First-principles data

Compound & Functional & Remark & Energy relative to the C2/m structure [meV/atom] \\
\hline
α-gallium oxide & DFT (r2SCAN) & doubtful: it includes the strain energy of another functional's geometry & 11.89 \\